Computed values

[PBEsol] Zn2BiVO6 (P-1), Ti substituting for Bi, 1 in 4: total magnetization of the cell = 1 Bohr magnetons, largest single-site spin moment (m_max) = 0.301 Bohr magnetons
[OFR2] cotunnite HfO2 (Pnma), Mg substituting for Hf, 1 in 8: total magnetization of the cell = 2 Bohr magnetons, largest single-site spin moment (m_max) = 0.472 Bohr magnetons
[HSE06+D3(BJ)] HgC4N2H4Br2 (C2/m), neutral vacant C site (VC), calculated in a cell of 26 atoms (remark: doubtful: the cell's symmetry or starting geometry may have kept it from a lower structure): total magnetization of the cell = 2 Bohr magnetons
[LDA] Be3HgZn2Te6 (P3m1), neutral vacant Be site (VBe) (site 2 of 3), calculated in a cell of 36 atoms: total magnetization of the cell = 0.069 Bohr magnetons, largest single-site spin moment (m_max) = 0.006 Bohr magnetons
[HSE06] Sr6Sn2O (P21/c), neutral vacant O site (VO), calculated in a cell of 36 atoms (remark: doubtful: the k-mesh, or the interpolation on it, may be too coarse): total magnetization of the cell = 2 Bohr magnetons, largest single-site spin moment (m_max) = 0.045 Bohr magnetons
[TM] Cu2HgSiSe4 (Pmn21), Nb substituting for Si, 1 in 4: total magnetization of the cell = 0.926 Bohr magnetons, largest single-site spin moment (m_max) = 0.554 Bohr magnetons
[r2SCAN] K2NaFeF6 (Fm-3m), neutral vacant Na site (VNa), calculated in a cell of 40 atoms: total magnetization of the cell = 19 Bohr magnetons, largest single-site spin moment (m_max) = 4.262 Bohr magnetons
[r2SCAN] NaScIn2Cl6 (R3), neutral Sc on the In site (ScIn) (site 1 of 2), calculated in a cell of 30 atoms (remark: doubtful: the cells may be in different spin or electronic states, so their differences needn't come from the stated change): total magnetization of the cell = 0.000 Bohr magnetons, largest single-site spin moment (m_max) = 0.483 Bohr magnetons
[PBEsol] Tl5F3Br2 (C2/m), S substituting for F (4-fold site), 1 in 9 (remark: doubtful): total magnetization of the cell = 0.500 Bohr magnetons, largest single-site spin moment (m_max) = 0.149 Bohr magnetons
[PBEsol] CuHg2GaTe4 (I-42m), Ni-for-Cu substitution (NiCu), substituted fraction x = 1/4 (remark: doubtful): total magnetization of the cell = 0.324 Bohr magnetons, largest single-site spin moment (m_max) = 0.183 Bohr magnetons
[r²SCAN+rVV10] Mg2Rh5NiB2 (P4/mbm), neutral vacant Ni site (VNi), calculated in a cell of 40 atoms (remark: doubtful): total magnetization of the cell = 3.878 Bohr magnetons
[r2SCAN] CaMn2NAs (Cmcm), neutral interstitial B (B_i), calculated in a cell of 30 atoms: total magnetization of the cell = 1 Bohr magnetons, largest single-site spin moment (m_max) = 3.325 Bohr magnetons